At the DFT (r2SCAN) level, Er7Au2Te2 (space group C2/m) shows a first-neighbor distance r(Er–Au) of 2.89 Å and a first-neighbor distance r(Er–Te) of 3.05 Å.
According to DFT (r2SCAN), SrNiCuSi (space group P-3m1) has a first-neighbor distance r(Cu–Si) of 2.37 Å, a first-neighbor distance r(Ni–Si) of 2.37 Å and a first-neighbor distance r(Sr–Ni) of 2.94 Å.
According to r2SCAN+rVV10, C16H15 (space group P-1, no. 2) has a first-neighbor distance r(C–H) of 1.09 Å and a closest C–C contact distance of 1.39 Å.
At the DFT (r2SCAN) level, Fe3Pt5 (space group Cmmm, no. 65) shows a first-neighbor distance r(Fe–Pt) of 2.64 Å.
According to r2SCAN+U, CaGe2MnO7 (space group C2, no. 5) has a first-neighbor distance r(Ge–O) of 1.74 Å, a first-neighbor distance r(Mn–O) of 1.87 Å and a first-neighbor distance r(Ca–O) of 2.24 Å.
According to DFT (r2SCAN), AlS2Se3Y6 (space group C2/m, no. 12) has a first-neighbor distance r(Y–S) of 2.76 Å, a first-neighbor distance r(Y–Al) of 2.84 Å and a first-neighbor distance r(Y–Se) of 2.87 Å.
At the DFT (r2SCAN) level, Ge2MgNa4S6 (space group C2, no. 5) shows a first-neighbor distance r(Ge–S) of 2.21 Å, a first-neighbor distance r(Mg–S) of 2.66 Å and a first-neighbor distance r(Na–S) of 2.80 Å.
At the DFT (r2SCAN) level, Hf8C4N3 (space group C2/m) shows a first-neighbor distance r(Hf–C) of 2.24 Å and a first-neighbor distance r(Hf–N) of 2.29 Å.